* NiZrGe (#186), (11-20) facet, 8.1 Å film: DFT (LDA) WF 4.12 eV
* Ti6N (#162): DFT-r2SCAN ΔHf -0.62 eV per atom
* In2PdZr (#123), (110) facet, 4.5 Å film: HISS WF 4.25 eV
* SnRu2Er (#139): PBEsol+DMFT largest lasting magnetic moment of any d shell in the paramagnetic regime 0.134 μ_B, maximum instantaneous local moment of a d shell 1.442 μ_B, ratio of the quasiparticle effective mass to the band mass 1.163
* Mo12IrNiAl2 (Pmm2), neutral Al vacancy (site 1 of 2), 32-atom cell: DFT-r2SCAN (remark: doubtful: the average over energy may be far from the value at the Fermi level itself, and can even change the other way) electronic density of states near the Fermi level (within about 0.4 eV) 0.836 states/eV per atom
* IrRuYB2 (#119), Pt-on-Ru substitution (Pt_Ru), 1 in 5: DFT-PBEsol electronic density of states near the Fermi level (within about 0.4 eV) 0.321 states/eV per atom
* NbTaHf (#156): DFT-HSE06 electronic density of states near the Fermi level (within about 0.4 eV) 0.996 states/eV per atom
* IrRuO4 (#109), (100) facet, 9.5 Å film: r2SCAN+rVV10 electronic density of states near the Fermi level (within about 0.2 eV) 0.589 states/eV per atom